DFT results

## Fe2TiO5 [Cmcm]
r2SCAN+U results
net magnetic moment μ: 0.00 μB per atom